Simulation summary

wurtzite gallium nitride in #186, interstitial Li paired with Fe incorporated on the Ga sublattice (Liᵢ–Fe_Ga), charge 0, spin 2, about Cs symmetry, nucleus: Ga with 4 N at 1.91 to 1.97 Å, 3.19 Å from the atom with the most spin
functional: PBEsol on HSE06 geometries
remark: the isotropic part lacks core polarization
isotropic ⁶⁹Ga hyperfine coupling a: 13.7 MHz
axial ⁶⁹Ga hyperfine coupling b (A∥ = a + 2b): 0.98 MHz

zinc-blende GaAs in F-43m, C on As's site next to a vacancy of As, charge -1, spin 1/2, about C1 symmetry, nucleus: Ga with 3 As at 2.50 to 2.61 Å and 1 Ga at 2.84 Å, 3.56 Å from the atom with the most spin
functional: DFT-HSE06
remark: this charge is never the stable one; the isotropic part lacks core polarization
isotropic ⁶⁹Ga hyperfine coupling a: 277 MHz
axial ⁶⁹Ga hyperfine coupling b (A∥ = a + 2b): 9.03 MHz

beta-gallium oxide, In incorporated on the Ga sublattice paired with Fe incorporated on the Ga sublattice (InGa–FeGa), charge +1, spin 2, on the Ga site with 6 O at a mean 2.00 Å and the Ga site with 6 O at a mean 2.00 Å, about C1 symmetry, nucleus: Ga with 4 O at 1.82 to 1.89 Å, 3.39 Å from the atom with the most spin
functional: r²SCAN on HSE06 geometries
remark: the ground state is unsure; the isotropic part lacks core polarization; in a test radical the isotropic part was over 25% off the all-electron value
isotropic ⁶⁹Ga hyperfine coupling a: 8.12 MHz
axial ⁶⁹Ga hyperfine coupling b (A∥ = a + 2b): 0.99 MHz

zinc-blende gallium phosphide in #216, Zn incorporated on the Ga sublattice paired with Zn incorporated on the Ga sublattice (ZnGa–ZnGa), charge -1, spin 1/2, about C2v symmetry, nucleus: Ga with 4 P at 2.36 to 2.38 Å, 5.91 Å from the atom with the most spin, mean of 2 alike
functional: PBEsol on HSE06 geometries
remark: probably depends on the cell's size; rough, as it's sensitive to the k-mesh; the isotropic part lacks core polarization
isotropic ⁶⁹Ga hyperfine coupling a: -3.31 MHz
axial ⁶⁹Ga hyperfine coupling b (A∥ = a + 2b): 3.35 MHz

monoclinic IGZO in #10, Zn-on-Ga antisite defect paired with W incorporated on the In sublattice (ZnGa–WIn), Ga and Zn ordered in rows, charge 0, spin 1, on the In site with 6 O at a mean 2.19 Å, about Cs symmetry, nucleus: Ga with 5 O at 1.86 to 2.16 Å, 3.6 Å from the atom with the most spin
functional: r²SCAN on HSE06 geometries
remark: sensitive to the k-mesh; rough, as it's sensitive to the k-mesh; the isotropic part lacks core polarization; in a test radical the isotropic part was over 25% off the all-electron value
isotropic ⁶⁹Ga hyperfine coupling a: 11.0 MHz
axial ⁶⁹Ga hyperfine coupling b (A∥ = a + 2b): 0.60 MHz

theta-alumina, Ga incorporated on the Al sublattice paired with F incorporated on the O sublattice (GaAl–FO), charge 0, spin 1/2, on the Al site with 4 O at a mean 1.77 Å and the O site with 3 Al at a mean 1.83 Å, about Cs symmetry, nucleus: Ga with 3 O at 1.87 to 1.89 Å, part of the defect and with the most spin
functional: DFT-HSE06
remark: this charge is never the stable one; the isotropic part lacks core polarization
isotropic ⁶⁹Ga hyperfine coupling a: 5336 MHz
axial ⁶⁹Ga hyperfine coupling b (A∥ = a + 2b): 68.0 MHz